r²SCAN with HSE06 band edges predicts that interstitial H in Hf3O3N2 in Cm (growth conditions most conducive to defect formation) (remark: further charges may be stable) has a formation energy with Fermi level in mid gap of 1.02 eV. r²SCAN with HSE06 band edges predicts that a N vacancy in LaCuHf2N4 in Cmcm (4c site (0, 0.44, 0.25), in equilibrium with the host's decomposition products) (remark: further charges may be stable) has a formation energy with Fermi level in mid gap of 1.05 eV.